| crystal | space group | system | method | remark | result |
|---|---|---|---|---|---|
| gamma-calcium orthogermanate(100) slab | - | - | r²SCAN | - | γ_surf 0.98 J/m^2 |
| Cu4S3 | R-3m, rhombohedral | - | PBEsol | - | density 5.40 g/cc; energy relative to competing phases 40 meV per atom; N(E_F) 0.39 per eV per atom |
| Sc3Hf2N | P63/mmc | interstitial He | r²SCAN | - | E_bind (single He interstitial) -1.85 eV; V(host + one He atom) − V(host) 6.8 Å^3; M_tot(host cell + one He atom) − M_tot(host cell) -2.05 Bohr magnetons |
| alpha-hafnium nitride iodide | - | - | HSE06 | - | computed E_g 2.64 eV |
| Ba3Ca2As3 | P63/mcm | (0001) surface | r²SCAN | on (0001), N next to Ba and Ca, H to As and Ba | E_ads(dissociated NH3, adjacent fragments, r2SCAN) -0.83 eV |
| O7Rh2Th2 | Fd-3m, cubic | - | r²SCAN | - | density 9.09 g/cc; energy relative to competing phases 175 meV per atom; cohesive energy 6.38 eV atom⁻¹ |
| Be3NiZn2 | R-3m, rhombohedral | - | r²SCAN | - | atomic volume 10.1 Å³ per atom |
| OsP4Si4 | P1, triclinic | - | r²SCAN | - | bulk modulus B_0 137 GPa |
| Y4Hf4N9 | Immm | - | r²SCAN | - | total magnetic moment per atom 0.00 μ_B/atom |
| CoCuGa2Y2(011) slab | Pmc21, orthorhombic | - | r²SCAN | on the second side of (011), next to Co, Ga and Y | r2SCAN activation energy for dissociation of adsorbed N2 0.92 eV; E_TS(N2 dissociation, r²SCAN) -0.58 eV |
| GaLaNi | Pnma, orthorhombic | - | r²SCAN | - | density 7.56 g/cc; energy relative to competing phases 41 meV per atom; cohesive energy 4.38 eV atom⁻¹; N(E_F) 0.62 per eV per atom |
| LiLuMg6 | P-43m | - | r²SCAN | - | density 2.92 g/cc; energy relative to competing phases 45 meV per atom; cohesive energy 2.02 eV atom⁻¹; N(E_F) 0.55 per eV per atom |
| LiSr2OsO6 | I4/m | - | r²SCAN | the magnetic order is undecided | maximum local magnetic moment 0.45 Bohr magnetons; J_s 0.10 T; energy change from FM to the most stable non-FM ordering 15 meV per magnetic atom |
| YSn2O3Cl | P4/nmm | - | r²SCAN+rVV10 | - | density 5.62 g/cc; energy relative to competing phases 46 meV per atom; cohesive energy 5.32 eV atom⁻¹ |
| Pd13Y5 | Pm, monoclinic | - | r²SCAN | - | total magnetic moment per atom 0.00 μ_B/atom |
| InS6Sc3 | R3, rhombohedral | - | r²SCAN | - | total magnetic moment per atom 0.00 μ_B/atom |